Formula	Symmetry	Method	θD^el [K]
cubic Mg2ScAg	F-43m, no. 216	PBEsol	331.9
TaCoRh2	P4/mmm	HSE06	484.4